Simulation summary

Crystal, Symmetry, Theory, Result
orthorhombic CrB2O6, "Ibam, no. 72", r2SCAN meta-GGA, electron effective mass along the c axis 3.0 m_e; electron effective mass along the a axis 6.5 m_e; effective electron mass in the b direction 43 m_e
monoclinic BeLiBr3, "P21/m, no. 11", r2SCAN+rVV10, effective electron mass in the b direction 0.24 m_e; electron effective mass along an axis tilted 20 degrees from [101] 0.88 m_e; electron effective mass along an axis tilted 7 degrees from [10−1] 1.6 m_e
orthorhombic NbCdLiO4, "Cmcm, no. 63", r2SCAN meta-GGA, electron effective mass along the c axis 0.47 m_e; effective electron mass in the b direction 0.87 m_e; electron effective mass along the a axis 1.4 m_e
monoclinic VTaO4, "P21/c, no. 14", r2SCAN+U, electron effective mass along the c axis 1.1 m_e; effective electron mass in the b direction 3.4 m_e
orthorhombic TlNaSiO4, "Pnma, no. 62", r2SCAN meta-GGA, effective electron mass in the b direction 0.36 m_e; electron effective mass along the a axis 0.38 m_e; electron effective mass along the c axis 0.54 m_e
monoclinic Ba2Ta6O21Se2, "C2/m, no. 12", r2SCAN meta-GGA, effective electron mass in the b direction 0.47 m_e; electron effective mass at 4° from the a axis 1.8 m_e; m_e* (4° from c*) 3.4 m_e
triclinic PdCuLi2F6, "P1, no. 1", r2SCAN meta-GGA, electron effective mass along the c axis 3.2 m_e; electron effective mass along the a axis 14 m_e
orthorhombic NbCuK2S4, "Fddd, no. 70", r2SCAN+rVV10, electron effective mass along the a axis 1.4 m_e; effective electron mass in the b direction 1.5 m_e; electron effective mass along the c axis 4.1 m_e
triclinic C6H10, "P-1, no. 2", r2SCAN+rVV10, effective electron mass along a direction 8° from [010] 1.8 m_e; effective mass of electrons at an angle of 20° to the crystallographic c axis 5.4 m_e; electron mass in a direction 19° away from the perpendicular to the b–c plane 8.1 m_e
orthorhombic TiCsS2, "Ama2, no. 40", r2SCAN+rVV10, electron effective mass along the a axis 0.65 m_e; electron effective mass along the c axis 22 m_e
tetragonal strontium iron niobate, "P4/mmm, no. 123", r2SCAN+U, m_n* parallel to the (001) plane 1.1 m_e; electron effective mass along the c axis 14 m_e
triclinic MoTmO4Br, "P-1, no. 2", r2SCAN meta-GGA, electron effective mass along an axis tilted 17 degrees from [1−11] 1.6 m_e; electron effective mass along an axis tilted 16 degrees from [110] 2.1 m_e; electron effective mass along an axis tilted 15 degrees from [011] 2.5 m_e
triclinic C12H8S4, "P-1, no. 2", r2SCAN+rVV10, effective mass of electrons at an angle of 6° to the crystallographic c axis 0.49 m_e; electron mass in a direction 15° away from the perpendicular to the b–c plane 6.7 m_e; m_e* at 20° from the (010) plane normal 20 m_e
orthorhombic NaAuBr4·2H2O, "Pnma, no. 62", r2SCAN+rVV10, electron effective mass along the a axis 0.44 m_e; electron effective mass along the c axis 0.58 m_e; effective electron mass in the b direction 18 m_e
tetragonal CaAlCmO4, "I4mm, no. 107", r2SCAN meta-GGA, m_n* parallel to the (001) plane 0.80 m_e; electron effective mass along the c axis 1.1 m_e
monoclinic Na2NH5, "Cm, no. 8", r2SCAN+rVV10, electron effective mass at 11° from the a axis 0.77 m_e; effective electron mass in the b direction 1.2 m_e; m_e* (11° from c*) 2.1 m_e
orthorhombic In2CsBr3, "Pmc21, no. 26", r2SCAN+rVV10, electron effective mass along the c axis 0.36 m_e; electron effective mass along the a axis 0.43 m_e; effective electron mass in the b direction 1.7 m_e
TlAg2VS4, I-42m, r2SCAN meta-GGA, m_n* parallel to the (001) plane 1.6 m_e; electron effective mass along the c axis 0.16 m_e
monoclinic CaAgCsBr4, "P21/m, no. 11", r2SCAN+rVV10, m_e* (14° from c*) 0.37 m_e; effective electron mass in the b direction 0.39 m_e; electron effective mass at 14° from the a axis 0.43 m_e
triclinic C14H20O6, "P-1, no. 2", r2SCAN+rVV10, electron effective mass along the a axis 6.5 m_e; electron effective mass along an axis tilted 15 degrees from [111] 47 m_e
monoclinic VBaCsSe4, "P21/m, no. 11", r2SCAN+rVV10, effective electron mass in the b direction 2.4 m_e; electron effective mass at 6° from the a axis 3.6 m_e; m_e* (6° from c*) 5.4 m_e
C6H2Cl3I, P21/c, r2SCAN+rVV10, effective mass of electrons at an angle of 3° to the crystallographic c axis 2.5 m_e; effective electron mass in the b direction 4.9 m_e; electron mass in a direction 3° away from the perpendicular to the b–c plane 5.0 m_e
C16H19IO3S, P-1, r2SCAN+rVV10, electron effective mass at 24° from the a axis 1.5 m_e; electron effective mass along an axis tilted 16 degrees from [1−10] 3.1 m_e
monoclinic dysprosium iodate, "P21/c, no. 14", r2SCAN meta-GGA, electron effective mass along an axis tilted 20 degrees from [101] 2.5 m_e; effective electron mass in the b direction 3.7 m_e; electron effective mass along an axis tilted 14 degrees from [10−1] 5.8 m_e
monoclinic Cs6H3ClF2, "C2/m, no. 12", r2SCAN+rVV10, effective electron mass in the b direction 0.47 m_e; electron effective mass along an axis tilted 15 degrees from [101] 0.59 m_e; electron effective mass along an axis tilted 26 degrees from [10−1] 1.2 m_e
trigonal Tl3FrCl8, "P-3m1, no. 164", r2SCAN+rVV10, m_n* parallel to the (001) plane 0.41 m_e; electron effective mass along the c axis 1.4 m_e
rhombohedral TbNd3K4Se8, "R-3m, no. 166", r2SCAN+rVV10, m_n* parallel to the (001) plane 0.55 m_e; electron effective mass along the c axis 0.81 m_e
monoclinic C10H10O2S2, "C2/c, no. 15", r2SCAN+rVV10, effective electron mass in the b direction 1.7 m_e; m_e* (16° from c*) 3.1 m_e; electron effective mass at 16° from the a axis 4.2 m_e
KLiBaF4, Cmcm, r2SCAN meta-GGA, electron effective mass along the a axis 0.54 m_e; electron effective mass along the c axis 0.55 m_e; effective electron mass in the b direction 0.75 m_e
tetragonal IrBa2KO4, "I4/mmm, no. 139", r2SCAN meta-GGA, m_n* parallel to the (001) plane 7.0 m_e; electron effective mass along the c axis 28 m_e
monoclinic C9H11MnN9O2, "C2/c, no. 15", r2SCAN+rVV10, effective mass of electrons at an angle of 5° to the crystallographic c axis 8.2 m_e; effective electron mass in the b direction 25 m_e; electron mass in a direction 5° away from the perpendicular to the b–c plane 42 m_e
rhombohedral ThCe3Cs3Te8, "R-3m, no. 166", r2SCAN+rVV10, m_n* parallel to the (001) plane 40 m_e